Calculated properties

OFR2 predicts that Ta2CSeS (P2/m) (remark: doubtful: it includes the strain energy of another functional's geometry) has a mixing enthalpy with respect to R$\bar{3}$m Ta$_2$CS$_2$ and R$\bar{3}$m Ta$_2$CSe$_2$ of 0.077 meV per atom.
optB88-vdW predicts that Bi$_{Ge}$ (next to 4 Ge, 1 Nb, 5 Si and 4 Ti) in Ti$_3$NbGe$_5$Si$_3$ (P2, monoclinic) (1-in-15 replacement) (remark: doubtful: it includes the strain energy of another functional's geometry) has a substitution energy of 1.81 eV.
PET-OMat-S (machine-learned potential) gives Va$_{Se}$[0] (next to 3 Mn) in Mn$_3$GaVSe$_8$ (R3m, rhombohedral) (supercell size: 26 atoms, reference: pure elements) an E$_f$ of 1.61 eV.
PBEsol predicts that Va$_{Ge}$[0] (next to 4 Ni, 1 Pd and 4 Rh) in RhPdNi$_2$Ge$_2$ (P4mm, tetragonal) (cell size N$_{atoms}$ = 24) has a DOS near E$_F$ (about ±0.4 eV) of 0.771 states/eV per atom.
HSE06 predicts that the (100) surface of In$_5$P$_4$As (I$\bar{4}$, tetragonal) (14.0 Å thin film) has an electron affinity of 3.31 eV.
r2SCAN+D3(BJ) gives a neutral As vacancy in TeAsI (C2/m) (36-atom cell) (remark: doubtful: the moment doesn't fit the electron count, so bands are partly filled on this k-mesh) a net magnetic moment of the simulation cell (spin only) of 0.779 μ_B and a largest on-site spin moment of 0.317 μ_B.
LDA gives WCl$_4$ (C2/m, monoclinic) (remark: doubtful: it includes the strain energy of another functional's geometry) a ΔE$_f$ of -1.11 eV per atom. In the lab, it shows a formation enthalpy of -443 kJ/mol (298 K).
HSE06 gives Co$_2$Ag$_2$CuRu (C2/m, monoclinic) a computed band gap of 0.00 eV.
r2SCAN gives the (110) surface of RuPt$_5$Pd$_4$ (P4/mmm, tetragonal) (5.8 Å thin film) an electron work function of 5.32 eV.
PBEsol+DMFT predicts that Y2RhPd (Fm-3m) has a largest lasting magnetic moment of any d shell in the paramagnetic regime of 0.058 μ_B, a maximum equal-time d-shell moment of 1.177 μ_B and a mass enhancement factor of 1.037.
HSE06 gives the (100) surface of CoPdNi (C2/m) (10.6 Å film) a magnetic moment per atom of 1.12 μB per atom.
PET-OMat-S (machine-learned potential) predicts that TiVIn (I4mm, tetragonal) has a bulk modulus K of 103 GPa.
r2SCAN+SOC gives the (001) surface of SiSn (Fmmm, orthorhombic) (hydrogen-terminated film, 11.0 Å thick) (remark: doubtful: it includes the strain energy of another functional's geometry) a surface energy referenced to the bulk and molecular H$_2$ of 0.819 J/m².
vdW-DF-C09 gives CrRh$_8$ (I4/mmm, tetragonal) (remark: doubtful: it includes the strain energy of another functional's geometry) a ΔE$_f$ of -0.06 eV per atom.
r2SCAN gives Y$_{i}$[0] in BaYB$_{12}$ (Fm$\bar{3}$m, cubic) (supercell size: 56 atoms, reference: pure elements) an E$_f$ of 4.51 eV.
HSE06 gives I substituting for Se (site 1 of 2) in Pb7S2Se3Te2 (P-1) (1 in 6) a substitution energy of 0.68 eV.
vdW-DF predicts that Mo$_3$S$_5$Te (Cm, monoclinic) has a m$_e$* of 0.68 m_e.
PBEsol predicts that the (100) surface of PtAu$_3$In$_2$ (C2/m, monoclinic) (12.7 Å thin film) has a DOS near E$_F$ (about ±0.2 eV) of 0.313 states/eV per atom.
r2SCAN gives a thin (0001)-oriented layer of MgAg$_3$In$_3$ (thickness t ≈ 11 Å (ordered-cell indices)) (remark: doubtful) a DOS near E$_F$ (about ±0.2 eV) of 0.337 states/eV per atom.
LDA predicts that the (001) surface of MgIrO$_4$ (P2$_1$/c, monoclinic) (7.5 Å thin film) (remark: doubtful: it includes the strain energy of another functional's geometry) has a surface formation energy of 1.78 J/m².
PET-OMat-S (machine-learned potential) predicts that S substituting for Br (site 3 of 6) in RbGaBr6 (P1) (1 in 18) has a substitution energy of 2.31 eV.
optB88-vdW predicts that the (100) surface of Ca$_2$BiF (P4/nmm, tetragonal) (11.6 Å thin film) has an ionization potential of 2.71 eV.
r2SCAN gives Va$_{Zn}$[0] in Hf$_2$CuZn$_6$ (P$\bar{3}$m1, trigonal) (cell size N$_{atoms}$ = 27) an average outward displacement of the defect's nearest neighbors of -0.271 Å and a greatest distance moved by any host atom of 2.147 Å.
HSE06 gives the (001) surface of ZrCuGe (Pnma) (3.7 Å film) (remark: doubtful: it includes the strain energy of another functional's geometry) a surface formation energy of 1.93 J/m².